According to RPBE//rev-vdW-DF2, the reaction 1/2 [Cu(iPr-amd)]2(g) + 1/2 AlCl3(g) → Cu(s) + 1/2 AlCl(g) + CH3CH(CH3)NC(CH3)NC(CH3)CH3(g) + HCl(g) (iPr-amd: N,N'-diisopropylacetamidinate) (remark: this method missed its lab check, putting depositions too far uphill) has a reaction energy (electronic) of 1.83 eV, a ΔG at 200 °C with each gas at 1 bar of 0.41 eV, a ΔG at 300 °C with each gas at 1 bar of 0.15 eV and a ΔG at 400 °C with each gas at 1 bar of -0.11 eV.
At the PBEsol ΔSCF on HSE06 geometries level, a Si atom (bonded to 4 N at 1.64 to 1.84 Å; 1.6 Å from the defect's centre; 3.9 Å into the amorphous Si3N4 from the interface) at an N dangling bond (backed by two Si) (charge -1; 4.4 Å into the amorphous Si3N4 from the interface) in a stack of SiO2-covered Si3N4 (remark: atoms' shifts narrowly missed their lab check; one small model of the interface; the frozen core made Si's shifts 12% too large in test molecules) shows a Si 2p CLS vs. the same atom with the defect absent of -1.29 eV, a Si 2p chemical shift due to initial-state effects, relative to the same atom in the defect-free system of -1.24 eV and a final-state contribution to the Si 2p core-level shift relative to the same atom without the defect of -0.05 eV.
At the r2SCAN on HSE06 geometries level, the Al_{Hf}–Cu_{i} pair in baddeleyite-type HfO2 (charge -1, spin 1/2, about C1 symmetry, nucleus: Cu with 2 O at 1.92 to 1.95 Å, 1 Al at 2.53 Å and 3 Hf at 2.60 to 2.84 Å, part of the defect and with the most spin) (remark: this charge is never the stable one) shows a Voronoi atomic spin population ρ of 0.259 electrons.
At the ωB97M-V/C-PCM//B3LYP-D4 level, the wet-etch step in which HCl in water breaks the Ga-N bond of the GaN cluster model GaCl2(H2O)-NH2 (3 further explicit waters, etchant at 1 mol/L, its parts already together, a path on which the metal first binds the new group) (remark: this method missed its lab check; includes the metal's uptake of water; the metal may hold too few waters) shows a ΔG‡(TS1) vs. separated reactants (Ga–Cl formation, 25 °C) of -4.8 kJ mol⁻¹ and a Gibbs free energy ΔG at 25 °C of the second transition state, in which the Ga–N bond breaks and H is transferred, referenced to infinitely separated reactants of 20.6 kJ mol⁻¹.